Relaxed structures from a DFT study of these cases:
- a 2-atom Ta cluster on bare rutile TiO2(110)
- a single Ta adatom on bare rutile TiO2(110)
- a 3-atom Ta cluster on bare rutile TiO2(110)
- a 4-atom Ta cluster on bare rutile TiO2(110)
- a 5-atom Ta cluster on bare rutile TiO2(110)
- a 6-atom Ta cluster on bare rutile TiO2(110)

They can include metastable forms and reference structures, such as a clean host or a free molecule. Learned potentials proposed many of the starting structures, and made any amorphous part.

A slab (H12O78Ta5Ti36, net moment 3.3 μB), relaxed in rev-vdW-DF2 with the first 54 atoms held:
131
Lattice="10.9719 0 0 3.3121 10.4601 0 0 0 28.6" pbc="T T F"
H 0.693 0.504 2
H 3.074 2.247 2
H 5.455 3.991 2
H 7.836 5.734 2
H 10.216 7.477 2
H 12.597 9.221 2
H 6.2 1.511 2.433
O 2.484 1.582 2.391
O 4.865 3.325 2.391
H 8.581 3.255 2.433
H 10.962 4.998 2.433
O 7.245 5.068 2.391
H 2.371 6.741 2.433
O 9.626 6.812 2.391
H 4.751 8.485 2.433
O 12.007 8.555 2.391
H 7.132 10.228 2.433
O 3.415 10.298 2.391
O 6.676 0.872 3.001
O 9.057 2.615 3.001
O 11.438 4.358 3.001
O 2.846 6.102 3.001
O 5.227 7.845 3.001
O 7.608 9.588 3.001
Ti 0 0 4.27
Ti 5.486 0 4.27
O 9.032 0.152 4.27
O 4.321 1.591 4.27
Ti 2.381 1.743 4.27
Ti 7.867 1.743 4.27
O 11.413 1.895 4.27
O 6.701 3.335 4.27
Ti 4.761 3.487 4.27
Ti 10.247 3.487 4.27
O 2.821 3.639 4.27
O 9.082 5.078 4.27
Ti 1.656 5.23 4.27
Ti 7.142 5.23 4.27
O 5.202 5.382 4.27
O 11.463 6.822 4.27
Ti 4.037 6.973 4.27
Ti 9.523 6.973 4.27
O 7.583 7.125 4.27
O 2.871 8.565 4.27
Ti 6.417 8.717 4.27
Ti 11.903 8.717 4.27
O 9.964 8.869 4.27
O 5.252 10.308 4.27
O 6.676 0.872 5.538
O 9.057 2.615 5.538
O 11.438 4.358 5.538
O 2.846 6.102 5.538
O 5.227 7.845 5.538
O 7.608 9.588 5.538
O 2.399 1.731 6.327
O 4.787 3.48 6.325
O 7.175 5.228 6.31
O 9.546 6.965 6.317
O 11.909 8.695 6.314
O 3.326 10.445 6.328
Ti 1.189 0.848 7.477
Ti 3.61 2.621 7.479
Ti 11.455 4.344 7.511
Ti 6.033 4.397 7.491
Ti 13.044 9.531 7.496
Ti 7.619 9.581 7.511
O 8.627 0.699 7.566
Ti 6.694 0.876 7.558
O 4.744 1.032 7.573
O 11.017 2.437 7.563
Ti 9.068 2.593 7.581
O 7.136 2.773 7.578
O 2.434 4.186 7.56
O 9.514 4.489 7.612
O 4.814 5.941 7.565
Ti 2.873 6.093 7.558
Ti 8.396 6.125 7.579
O 11.904 6.238 7.614
O 7.169 7.69 7.599
Ti 5.227 7.837 7.582
Ti 10.696 7.809 7.601
O 3.288 7.989 7.578
O 9.56 9.441 7.601
O 5.667 9.743 7.576
O 9.535 6.967 8.839
O 0.027 0.005 8.91
O 2.397 1.74 8.908
O 4.76 3.47 8.906
O 7.139 5.213 8.872
O 11.934 8.724 8.88
O 6.697 0.973 9.624
O 9.08 2.493 9.642
O 11.52 4.256 9.568
O 2.973 6.058 9.625
O 5.142 7.871 9.641
O 7.56 9.663 9.567
Ti 0.058 0.022 10.694
Ti 5.508 0.127 10.721
Ti 2.41 1.745 10.698
Ti 4.73 3.443 10.694
Ti 10.298 3.366 10.73
Ti 1.805 5.184 10.723
Ti 6.338 8.772 10.73
O 9.081 4.991 10.8
Ti 7.033 5.128 10.752
O 11.539 6.79 10.788
O 7.521 7.122 10.801
Ti 12.04 8.794 10.784
O 9.978 8.922 10.79
Ti 9.528 6.956 10.864
O 9.131 0.178 11.106
O 4.301 1.569 11.136
O 11.462 1.88 11.127
O 6.649 3.283 11.094
O 2.815 3.599 11.142
O 5.159 5.319 11.1
O 2.949 8.623 11.1
O 5.273 10.332 11.122
Ti 7.893 1.742 11.211
Ti 4.064 6.97 11.211
O 6.732 0.595 12.217
O 11.233 4.598 12.222
O 2.62 6.212 12.217
O 7.795 9.292 12.222
O 9.021 2.859 12.251
O 5.47 7.71 12.251
Ta 9.238 4.996 12.845
Ta 11.431 6.651 12.822
Ta 7.573 7.27 12.845
Ta 9.812 8.863 12.822
Ta 9.502 6.935 14.801

A slab (H12O78Ta6Ti36, net moment 4 μB), relaxed in r2SCAN+rVV10 with the first 54 atoms held:
132
Lattice="10.9719 0 0 3.3121 10.4601 0 0 0 28.6" pbc="T T F"
H 0.693 0.504 2
H 3.074 2.247 2
H 5.455 3.991 2
H 7.836 5.734 2
H 10.216 7.477 2
H 12.597 9.221 2
H 6.2 1.511 2.433
O 2.484 1.582 2.391
O 4.865 3.325 2.391
H 8.581 3.255 2.433
H 10.962 4.998 2.433
O 7.245 5.068 2.391
H 2.371 6.741 2.433
O 9.626 6.812 2.391
H 4.751 8.485 2.433
O 12.007 8.555 2.391
H 7.132 10.228 2.433
O 3.415 10.298 2.391
O 6.676 0.872 3.001
O 9.057 2.615 3.001
O 11.438 4.358 3.001
O 2.846 6.102 3.001
O 5.227 7.845 3.001
O 7.608 9.588 3.001
Ti 0 0 4.27
Ti 5.486 0 4.27
O 9.032 0.152 4.27
O 4.321 1.591 4.27
Ti 2.381 1.743 4.27
Ti 7.867 1.743 4.27
O 11.413 1.895 4.27
O 6.701 3.335 4.27
Ti 4.761 3.487 4.27
Ti 10.247 3.487 4.27
O 2.821 3.639 4.27
O 9.082 5.078 4.27
Ti 1.656 5.23 4.27
Ti 7.142 5.23 4.27
O 5.202 5.382 4.27
O 11.463 6.822 4.27
Ti 4.037 6.973 4.27
Ti 9.523 6.973 4.27
O 7.583 7.125 4.27
O 2.871 8.565 4.27
Ti 6.417 8.717 4.27
Ti 11.903 8.717 4.27
O 9.964 8.869 4.27
O 5.252 10.308 4.27
O 6.676 0.872 5.538
O 9.057 2.615 5.538
O 11.438 4.358 5.538
O 2.846 6.102 5.538
O 5.227 7.845 5.538
O 7.608 9.588 5.538
O 2.377 1.743 6.3
O 4.768 3.495 6.312
O 7.157 5.243 6.3
O 9.565 7.001 6.305
O 11.91 8.723 6.343
O 14.262 10.44 6.307
Ti 1.14 0.83 7.435
Ti 5.982 4.38 7.449
Ti 8.408 6.15 7.434
Ti 6.688 0.87 7.476
O 4.731 1.03 7.529
Ti 3.559 2.598 7.454
Ti 9.058 2.636 7.522
O 7.119 2.777 7.524
O 9.515 4.52 7.534
Ti 2.837 6.102 7.496
Ti 5.242 7.842 7.549
Ti 7.593 9.596 7.528
O 5.665 9.738 7.531
O 8.616 0.734 7.607
O 10.995 2.457 7.57
O 2.415 4.199 7.57
Ti 11.441 4.345 7.596
O 4.806 5.949 7.577
O 11.89 6.235 7.577
O 7.182 7.698 7.564
Ti 10.777 7.887 7.62
O 3.313 7.989 7.581
O 9.542 9.446 7.609
Ti 13.055 9.545 7.616
O 0.028 0 8.838
O 2.393 1.723 8.836
O 4.772 3.484 8.85
O 7.181 5.21 8.838
O 9.526 6.953 8.833
O 11.952 8.667 8.896
O 6.599 0.986 9.509
O 2.85 6.089 9.543
O 9.032 2.756 9.583
O 11.408 4.322 9.628
O 5.282 7.884 9.627
O 7.493 9.655 9.592
Ti 5.36 0.128 10.64
Ti 2.356 1.728 10.624
Ti 4.738 3.535 10.619
Ti 7.179 5.242 10.623
Ti 0.059 0.187 10.68
Ti 7.801 1.908 10.674
Ti 4.108 6.914 10.676
Ti 9.329 6.991 10.679
O 8.971 0.179 10.769
Ti 1.669 5.144 10.829
O 9.96 8.941 10.769
O 5.238 5.37 10.941
O 4.327 1.666 11.027
O 6.632 3.353 11.04
O 2.842 3.612 10.96
O 11.413 6.743 10.979
O 7.464 7.131 11.032
O 2.976 8.568 10.992
O 11.457 2.018 11.053
Ti 10.211 3.506 11.068
Ti 11.961 8.655 11.058
Ti 6.408 8.758 11.128
O 9.056 5.126 11.196
O 5.245 10.371 11.17
O 6.792 0.714 12.13
O 3.023 5.915 12.062
O 9.041 2.378 12.162
O 7.839 9.536 12.181
O 11.344 4.524 12.27
O 5.103 8.01 12.275
Ta 8.812 0.34 12.765
Ta 9.831 9.143 12.761
Ta 10.949 6.458 12.947
Ta 3.363 8.92 12.957
Ta 2.434 6.653 13.715
Ta 11.945 8.629 14.391

A slab (H12O78Ta6Ti36, net moment 2 μB), relaxed in r2SCAN+rVV10 with the first 54 atoms held:
132
Lattice="10.9719 0 0 3.3121 10.4601 0 0 0 28.6" pbc="T T F"
H 0.693 0.504 2
H 3.074 2.247 2
H 5.455 3.991 2
H 7.836 5.734 2
H 10.216 7.477 2
H 12.597 9.221 2
H 6.2 1.511 2.433
O 2.484 1.582 2.391
O 4.865 3.325 2.391
H 8.581 3.255 2.433
H 10.962 4.998 2.433
O 7.245 5.068 2.391
H 2.371 6.741 2.433
O 9.626 6.812 2.391
H 4.751 8.485 2.433
O 12.007 8.555 2.391
H 7.132 10.228 2.433
O 3.415 10.298 2.391
O 6.676 0.872 3.001
O 9.057 2.615 3.001
O 11.438 4.358 3.001
O 2.846 6.102 3.001
O 5.227 7.845 3.001
O 7.608 9.588 3.001
Ti 0 0 4.27
Ti 5.486 0 4.27
O 9.032 0.152 4.27
O 4.321 1.591 4.27
Ti 2.381 1.743 4.27
Ti 7.867 1.743 4.27
O 11.413 1.895 4.27
O 6.701 3.335 4.27
Ti 4.761 3.487 4.27
Ti 10.247 3.487 4.27
O 2.821 3.639 4.27
O 9.082 5.078 4.27
Ti 1.656 5.23 4.27
Ti 7.142 5.23 4.27
O 5.202 5.382 4.27
O 11.463 6.822 4.27
Ti 4.037 6.973 4.27
Ti 9.523 6.973 4.27
O 7.583 7.125 4.27
O 2.871 8.565 4.27
Ti 6.417 8.717 4.27
Ti 11.903 8.717 4.27
O 9.964 8.869 4.27
O 5.252 10.308 4.27
O 6.676 0.872 5.538
O 9.057 2.615 5.538
O 11.438 4.358 5.538
O 2.846 6.102 5.538
O 5.227 7.845 5.538
O 7.608 9.588 5.538
O 2.376 1.756 6.302
O 4.763 3.5 6.322
O 7.145 5.25 6.302
O 9.569 7.007 6.296
O 11.904 8.732 6.338
O 14.254 10.435 6.297
Ti 1.133 0.826 7.411
Ti 8.408 6.153 7.411
Ti 6.682 0.865 7.49
O 4.737 1.041 7.531
Ti 3.561 2.607 7.454
Ti 9.058 2.642 7.494
O 7.111 2.78 7.531
Ti 5.979 4.375 7.454
O 9.502 4.52 7.514
Ti 7.587 9.597 7.49
O 5.668 9.747 7.513
O 8.615 0.737 7.616
O 10.987 2.456 7.575
O 2.401 4.188 7.588
Ti 11.445 4.357 7.619
O 4.815 5.957 7.587
Ti 2.854 6.101 7.566
O 11.886 6.236 7.584
O 7.186 7.707 7.576
Ti 5.23 7.842 7.61
Ti 10.784 7.88 7.609
O 3.311 7.991 7.585
O 9.542 9.451 7.614
Ti 13.051 9.545 7.611
O 0.017 0.016 8.817
O 2.41 1.669 8.83
O 7.215 5.192 8.829
O 9.513 6.976 8.816
O 4.75 3.516 8.89
O 11.967 8.644 8.893
O 6.598 0.99 9.539
O 8.998 2.779 9.582
O 11.345 4.369 9.621
O 2.886 6.058 9.569
O 5.255 7.944 9.622
O 7.479 9.701 9.585
Ti 2.435 1.707 10.59
Ti 4.61 3.706 10.648
Ti 7.172 5.176 10.59
Ti 5.329 0.148 10.672
Ti 10.93 0.225 10.655
Ti 7.782 1.942 10.669
Ti 9.333 7.091 10.654
O 8.953 0.148 10.754
O 2.707 3.545 10.822
O 5.338 5.471 10.822
O 10.003 8.952 10.755
O 11.474 2 10.931
Ti 1.73 5.286 10.932
O 11.278 6.689 10.879
Ti 3.972 6.928 10.933
O 7.477 7.108 10.931
O 3.065 8.709 10.879
O 4.32 1.728 11.039
O 6.585 3.384 11.038
Ti 10.296 3.566 10.959
Ti 12.038 8.546 11.043
Ti 6.333 8.699 10.953
O 9.018 5.172 11.138
O 5.193 10.405 11.14
O 9.028 2.338 12.146
O 7.897 9.545 12.15
O 6.811 0.704 12.169
O 3.344 5.432 12.202
O 11.251 4.475 12.303
O 5.184 8.066 12.302
Ta 8.827 0.365 12.737
Ta 9.835 9.138 12.738
Ta 10.91 6.399 12.864
Ta 3.453 8.972 12.864
Ta 2.502 6.584 13.469
Ta 12.047 8.534 14.222

A slab (H12O78Ta6Ti36, net moment 1.3 μB), relaxed in r2SCAN+rVV10 with the first 54 atoms held:
132
Lattice="10.9719 0 0 3.3121 10.4601 0 0 0 28.6" pbc="T T F"
H 0.693 0.504 2
H 3.074 2.247 2
H 5.455 3.991 2
H 7.836 5.734 2
H 10.216 7.477 2
H 12.597 9.221 2
H 6.2 1.511 2.433
O 2.484 1.582 2.391
O 4.865 3.325 2.391
H 8.581 3.255 2.433
H 10.962 4.998 2.433
O 7.245 5.068 2.391
H 2.371 6.741 2.433
O 9.626 6.812 2.391
H 4.751 8.485 2.433
O 12.007 8.555 2.391
H 7.132 10.228 2.433
O 3.415 10.298 2.391
O 6.676 0.872 3.001
O 9.057 2.615 3.001
O 11.438 4.358 3.001
O 2.846 6.102 3.001
O 5.227 7.845 3.001
O 7.608 9.588 3.001
Ti 0 0 4.27
Ti 5.486 0 4.27
O 9.032 0.152 4.27
O 4.321 1.591 4.27
Ti 2.381 1.743 4.27
Ti 7.867 1.743 4.27
O 11.413 1.895 4.27
O 6.701 3.335 4.27
Ti 4.761 3.487 4.27
Ti 10.247 3.487 4.27
O 2.821 3.639 4.27
O 9.082 5.078 4.27
Ti 1.656 5.23 4.27
Ti 7.142 5.23 4.27
O 5.202 5.382 4.27
O 11.463 6.822 4.27
Ti 4.037 6.973 4.27
Ti 9.523 6.973 4.27
O 7.583 7.125 4.27
O 2.871 8.565 4.27
Ti 6.417 8.717 4.27
Ti 11.903 8.717 4.27
O 9.964 8.869 4.27
O 5.252 10.308 4.27
O 6.676 0.872 5.538
O 9.057 2.615 5.538
O 11.438 4.358 5.538
O 2.846 6.102 5.538
O 5.227 7.845 5.538
O 7.608 9.588 5.538
O 0.02 0.002 6.315
O 2.388 1.74 6.31
O 4.8 3.486 6.285
O 7.159 5.229 6.316
O 9.521 6.939 6.284
O 11.928 8.716 6.301
Ti 3.658 2.644 7.44
Ti 10.662 7.788 7.433
Ti 13.102 9.576 7.448
Ti 1.227 0.887 7.478
Ti 9.06 2.613 7.52
Ti 2.85 6.088 7.528
Ti 5.237 7.846 7.504
O 9.557 9.421 7.525
Ti 7.618 9.585 7.521
O 5.674 9.752 7.536
O 8.644 0.71 7.561
Ti 6.694 0.847 7.56
O 4.749 1.021 7.559
O 11.018 2.447 7.577
O 7.133 2.742 7.578
O 2.419 4.193 7.557
Ti 6.017 4.383 7.579
Ti 11.456 4.351 7.582
O 9.522 4.498 7.576
O 4.802 5.954 7.584
Ti 8.31 6.06 7.589
O 11.891 6.253 7.56
O 7.165 7.683 7.58
O 3.277 8.002 7.558
O 4.749 3.476 8.781
O 9.555 7.011 8.789
O 11.894 8.759 8.845
O 0.015 0.005 8.882
O 2.395 1.698 8.886
O 7.202 5.155 8.861
O 6.689 0.784 9.594
O 9.076 2.598 9.617
O 11.449 4.349 9.625
O 2.836 6.107 9.581
O 5.173 7.967 9.551
O 7.616 9.596 9.561
Ti 4.496 3.581 10.639
Ti 11.973 8.72 10.605
Ti 0.03 0.053 10.67
Ti 2.278 1.697 10.672
Ti 3.957 7.071 10.697
Ti 9.404 7.129 10.679
Ti 7.881 1.631 10.846
O 6.49 3.124 10.811
Ti 10.291 3.476 10.801
O 5.216 5.404 10.769
O 7.458 7.056 10.838
Ti 6.387 8.83 10.775
Ti 5.409 0.09 10.925
Ti 7.202 5.003 10.934
O 9.241 5.231 10.911
O 11.558 6.924 10.926
O 2.652 3.589 10.963
O 2.867 8.598 11.04
O 9.066 0.158 11.079
O 11.363 1.917 11.139
Ti 12.619 5.293 11.05
O 4.247 1.626 11.183
O 10.08 8.958 11.204
O 5.228 10.281 11.179
O 8.821 2.934 12.18
O 3.084 5.937 12.162
O 5.319 7.534 12.216
O 6.63 0.964 12.289
O 11.322 4.59 12.265
O 7.726 9.224 12.253
Ta 5.848 2.802 12.766
Ta 5.041 5.423 12.784
Ta 9.792 5.805 12.904
Ta 7.24 7.089 12.873
Ta 9.469 8.535 13.114
Ta 7.86 4.163 13.429

A slab (H12O78Ta6Ti36, net moment 3.1 μB), relaxed in r2SCAN+rVV10 with the first 54 atoms held:
132
Lattice="10.9719 0 0 3.3121 10.4601 0 0 0 28.6" pbc="T T F"
H 0.693 0.504 2
H 3.074 2.247 2
H 5.455 3.991 2
H 7.836 5.734 2
H 10.216 7.477 2
H 12.597 9.221 2
H 6.2 1.511 2.433
O 2.484 1.582 2.391
O 4.865 3.325 2.391
H 8.581 3.255 2.433
H 10.962 4.998 2.433
O 7.245 5.068 2.391
H 2.371 6.741 2.433
O 9.626 6.812 2.391
H 4.751 8.485 2.433
O 12.007 8.555 2.391
H 7.132 10.228 2.433
O 3.415 10.298 2.391
O 6.676 0.872 3.001
O 9.057 2.615 3.001
O 11.438 4.358 3.001
O 2.846 6.102 3.001
O 5.227 7.845 3.001
O 7.608 9.588 3.001
Ti 0 0 4.27
Ti 5.486 0 4.27
O 9.032 0.152 4.27
O 4.321 1.591 4.27
Ti 2.381 1.743 4.27
Ti 7.867 1.743 4.27
O 11.413 1.895 4.27
O 6.701 3.335 4.27
Ti 4.761 3.487 4.27
Ti 10.247 3.487 4.27
O 2.821 3.639 4.27
O 9.082 5.078 4.27
Ti 1.656 5.23 4.27
Ti 7.142 5.23 4.27
O 5.202 5.382 4.27
O 11.463 6.822 4.27
Ti 4.037 6.973 4.27
Ti 9.523 6.973 4.27
O 7.583 7.125 4.27
O 2.871 8.565 4.27
Ti 6.417 8.717 4.27
Ti 11.903 8.717 4.27
O 9.964 8.869 4.27
O 5.252 10.308 4.27
O 6.676 0.872 5.538
O 9.057 2.615 5.538
O 11.438 4.358 5.538
O 2.846 6.102 5.538
O 5.227 7.845 5.538
O 7.608 9.588 5.538
O 2.407 1.717 6.315
O 4.775 3.457 6.297
O 7.19 5.231 6.274
O 9.551 6.951 6.307
O 11.913 8.69 6.285
O 3.349 10.437 6.308
Ti 6.029 4.391 7.424
Ti 13.058 9.546 7.437
O 8.633 0.699 7.546
Ti 1.202 0.848 7.481
Ti 6.688 0.871 7.538
O 11.021 2.432 7.525
Ti 3.602 2.609 7.467
Ti 9.075 2.598 7.513
O 7.138 2.761 7.546
O 2.441 4.181 7.54
Ti 11.458 4.338 7.496
O 4.805 5.932 7.532
Ti 2.873 6.089 7.53
Ti 7.627 9.569 7.519
O 4.742 1.014 7.583
O 9.528 4.496 7.597
Ti 8.384 6.12 7.574
O 11.896 6.228 7.603
O 7.176 7.687 7.56
Ti 5.235 7.829 7.592
Ti 10.687 7.802 7.567
O 3.303 7.987 7.58
O 9.563 9.438 7.564
O 5.679 9.735 7.594
O 4.79 3.464 8.849
O 7.127 5.201 8.763
O 9.498 7.027 8.847
O 11.946 8.71 8.785
O 0.011 0.026 8.874
O 2.397 1.733 8.879
O 6.695 0.923 9.597
O 9.097 2.553 9.574
O 11.541 4.2 9.556
O 2.933 6.026 9.593
O 5.248 7.808 9.629
O 7.622 9.572 9.619
Ti 4.7 3.444 10.624
Ti 7.284 5.029 10.641
Ti 12.2 8.607 10.63
Ti 0.131 0.01 10.659
Ti 2.412 1.681 10.685
Ti 1.786 5.093 10.715
Ti 5.487 0.077 10.823
Ti 10.336 3.331 10.758
O 9.235 5.093 10.8
O 11.488 6.767 10.772
Ti 6.39 8.691 10.816
O 10.191 9.037 10.805
Ti 7.977 1.579 10.91
O 7.467 6.941 10.893
Ti 9.493 7.159 10.893
O 3.069 8.567 10.942
O 4.325 1.546 11.111
O 2.823 3.574 11.124
O 5.212 5.293 11.065
Ti 4.079 6.871 11.075
O 5.339 10.263 11.112
O 9.132 0.059 11.19
O 11.482 1.886 11.171
O 6.645 3.2 11.184
O 11.358 4.634 12.226
O 2.631 6.233 12.175
O 7.844 9.234 12.192
O 6.766 0.745 12.297
O 9.016 2.901 12.287
O 5.37 7.633 12.261
Ta 9.426 5.049 12.825
Ta 6.808 6.234 12.842
Ta 11.62 6.734 12.779
Ta 10.758 9.318 12.774
Ta 7.23 3.492 13.073
Ta 8.741 7.937 13.394

A slab (H12O78Ta6Ti36, net moment 2.6 μB), relaxed in r2SCAN+rVV10 with the first 54 atoms held:
132
Lattice="10.9719 0 0 3.3121 10.4601 0 0 0 28.6" pbc="T T F"
H 0.693 0.504 2
H 3.074 2.247 2
H 5.455 3.991 2
H 7.836 5.734 2
H 10.216 7.477 2
H 12.597 9.221 2
H 6.2 1.511 2.433
O 2.484 1.582 2.391
O 4.865 3.325 2.391
H 8.581 3.255 2.433
H 10.962 4.998 2.433
O 7.245 5.068 2.391
H 2.371 6.741 2.433
O 9.626 6.812 2.391
H 4.751 8.485 2.433
O 12.007 8.555 2.391
H 7.132 10.228 2.433
O 3.415 10.298 2.391
O 6.676 0.872 3.001
O 9.057 2.615 3.001
O 11.438 4.358 3.001
O 2.846 6.102 3.001
O 5.227 7.845 3.001
O 7.608 9.588 3.001
Ti 0 0 4.27
Ti 5.486 0 4.27
O 9.032 0.152 4.27
O 4.321 1.591 4.27
Ti 2.381 1.743 4.27
Ti 7.867 1.743 4.27
O 11.413 1.895 4.27
O 6.701 3.335 4.27
Ti 4.761 3.487 4.27
Ti 10.247 3.487 4.27
O 2.821 3.639 4.27
O 9.082 5.078 4.27
Ti 1.656 5.23 4.27
Ti 7.142 5.23 4.27
O 5.202 5.382 4.27
O 11.463 6.822 4.27
Ti 4.037 6.973 4.27
Ti 9.523 6.973 4.27
O 7.583 7.125 4.27
O 2.871 8.565 4.27
Ti 6.417 8.717 4.27
Ti 11.903 8.717 4.27
O 9.964 8.869 4.27
O 5.252 10.308 4.27
O 6.676 0.872 5.538
O 9.057 2.615 5.538
O 11.438 4.358 5.538
O 2.846 6.102 5.538
O 5.227 7.845 5.538
O 7.608 9.588 5.538
O 2.378 1.743 6.293
O 4.767 3.495 6.304
O 7.157 5.242 6.293
O 9.564 6.998 6.298
O 11.912 8.722 6.335
O 14.264 10.441 6.3
Ti 1.139 0.828 7.435
Ti 8.409 6.146 7.433
Ti 6.686 0.871 7.475
O 4.726 1.033 7.528
Ti 3.561 2.596 7.45
Ti 9.064 2.631 7.521
O 7.118 2.785 7.526
Ti 5.986 4.378 7.451
O 9.512 4.524 7.53
Ti 2.843 6.098 7.501
Ti 7.597 9.589 7.529
O 5.661 9.74 7.531
O 8.618 0.729 7.606
O 10.997 2.451 7.56
O 2.419 4.192 7.566
Ti 11.441 4.348 7.595
O 4.81 5.941 7.572
O 11.889 6.239 7.578
O 7.186 7.694 7.559
Ti 5.242 7.845 7.555
Ti 10.78 7.885 7.615
O 3.31 7.991 7.577
O 9.547 9.443 7.606
Ti 13.055 9.544 7.613
O 0.03 0.002 8.832
O 2.396 1.723 8.829
O 4.777 3.478 8.843
O 7.178 5.212 8.831
O 9.524 6.954 8.828
O 11.95 8.668 8.89
O 6.599 0.989 9.5
O 2.853 6.091 9.542
O 9.035 2.75 9.58
O 11.41 4.323 9.62
O 5.283 7.876 9.618
O 7.497 9.649 9.585
Ti 5.366 0.123 10.642
Ti 2.36 1.727 10.619
Ti 4.742 3.526 10.614
Ti 7.181 5.247 10.621
Ti 0.063 0.185 10.678
Ti 7.798 1.903 10.673
Ti 4.111 6.912 10.686
Ti 9.333 6.983 10.675
O 8.974 0.176 10.768
Ti 1.667 5.136 10.821
O 9.964 8.94 10.767
O 5.235 5.365 10.936
O 4.332 1.663 11.024
O 6.635 3.354 11.04
O 2.848 3.611 10.957
O 11.415 6.739 10.977
O 7.461 7.125 11.039
O 2.976 8.569 10.986
O 11.463 2.016 11.053
Ti 10.209 3.497 11.067
Ti 11.961 8.652 11.056
Ti 6.413 8.757 11.118
O 9.053 5.119 11.184
O 5.247 10.367 11.162
O 6.796 0.713 12.122
O 3.019 5.91 12.062
O 9.051 2.374 12.17
O 7.839 9.534 12.176
O 11.343 4.526 12.267
O 5.103 8.006 12.266
Ta 8.817 0.345 12.762
Ta 9.835 9.14 12.759
Ta 10.956 6.458 12.948
Ta 3.365 8.92 12.953
Ta 2.437 6.655 13.713
Ta 11.949 8.634 14.388

A slab (H12O78Ta6Ti36, net moment 4.5 μB), relaxed in r2SCAN+rVV10 with the first 54 atoms held:
132
Lattice="10.9719 0 0 3.3121 10.4601 0 0 0 28.6" pbc="T T F"
H 0.693 0.504 2
H 3.074 2.247 2
H 5.455 3.991 2
H 7.836 5.734 2
H 10.216 7.477 2
H 12.597 9.221 2
H 6.2 1.511 2.433
O 2.484 1.582 2.391
O 4.865 3.325 2.391
H 8.581 3.255 2.433
H 10.962 4.998 2.433
O 7.245 5.068 2.391
H 2.371 6.741 2.433
O 9.626 6.812 2.391
H 4.751 8.485 2.433
O 12.007 8.555 2.391
H 7.132 10.228 2.433
O 3.415 10.298 2.391
O 6.676 0.872 3.001
O 9.057 2.615 3.001
O 11.438 4.358 3.001
O 2.846 6.102 3.001
O 5.227 7.845 3.001
O 7.608 9.588 3.001
Ti 0 0 4.27
Ti 5.486 0 4.27
O 9.032 0.152 4.27
O 4.321 1.591 4.27
Ti 2.381 1.743 4.27
Ti 7.867 1.743 4.27
O 11.413 1.895 4.27
O 6.701 3.335 4.27
Ti 4.761 3.487 4.27
Ti 10.247 3.487 4.27
O 2.821 3.639 4.27
O 9.082 5.078 4.27
Ti 1.656 5.23 4.27
Ti 7.142 5.23 4.27
O 5.202 5.382 4.27
O 11.463 6.822 4.27
Ti 4.037 6.973 4.27
Ti 9.523 6.973 4.27
O 7.583 7.125 4.27
O 2.871 8.565 4.27
Ti 6.417 8.717 4.27
Ti 11.903 8.717 4.27
O 9.964 8.869 4.27
O 5.252 10.308 4.27
O 6.676 0.872 5.538
O 9.057 2.615 5.538
O 11.438 4.358 5.538
O 2.846 6.102 5.538
O 5.227 7.845 5.538
O 7.608 9.588 5.538
O 2.428 1.718 6.317
O 4.79 3.47 6.316
O 7.151 5.239 6.33
O 9.515 6.971 6.316
O 11.911 8.699 6.315
O 3.336 10.433 6.311
O 8.668 0.701 7.491
Ti 1.214 0.863 7.466
Ti 6.739 0.888 7.472
Ti 3.639 2.641 7.476
Ti 9.078 2.605 7.545
O 7.147 2.778 7.529
O 2.43 4.192 7.548
Ti 11.461 4.353 7.502
Ti 2.821 6.091 7.516
O 11.871 6.241 7.523
Ti 5.244 7.839 7.549
Ti 10.653 7.802 7.503
Ti 7.601 9.559 7.464
Ti 13.086 9.555 7.462
O 5.664 9.733 7.514
O 11.029 2.442 7.551
Ti 6.022 4.401 7.574
O 9.519 4.497 7.594
O 4.767 5.943 7.642
Ti 8.327 6.061 7.622
O 7.173 7.687 7.562
O 3.294 7.986 7.602
O 9.561 9.437 7.614
O 4.776 1.017 7.701
O 2.365 1.724 8.865
O 4.75 3.471 8.867
O 7.134 5.232 8.863
O 9.566 6.967 8.858
O 11.962 8.684 8.879
O 3.339 10.431 8.87
O 6.938 0.97 9.448
O 7.467 9.554 9.478
O 9.092 2.517 9.577
O 11.53 4.357 9.559
O 2.61 6.101 9.623
O 5.275 7.943 9.633
Ti 5.437 0.19 10.219
Ti 3.959 7.026 10.522
Ti 10.407 3.387 10.575
Ti 2.361 1.73 10.654
Ti 4.612 3.385 10.704
Ti 12.003 8.784 10.677
O 9.954 9.045 10.715
Ti 3.333 10.395 10.667
O 9.082 5.042 10.771
O 5.027 5.377 10.793
Ti 9.473 7.006 10.8
O 4.282 1.489 10.968
Ti 7.91 1.621 10.971
O 11.389 1.839 11.009
O 6.625 3.214 10.97
Ti 7.043 5.235 10.956
O 7.574 7.209 11.028
Ti 6.509 8.91 10.993
O 2.728 3.574 11.141
Ti 1.691 5.202 11.136
O 2.954 8.537 11.132
O 9.122 0.14 11.153
O 5.24 10.301 11.203
O 11.416 7.035 11.546
O 6.63 0.762 12.145
O 11.206 4.379 12.131
O 8.818 2.816 12.284
O 3 5.933 12.304
Ta 9.178 9.364 12.54
Ta 9.229 4.814 12.748
Ta 4.918 5.672 12.834
O 7.261 8.943 12.838
Ta 6.85 3.585 12.922
Ta 7.449 6.927 13.15
Ta 10.388 7.174 13.305
O 5.913 6.438 14.272
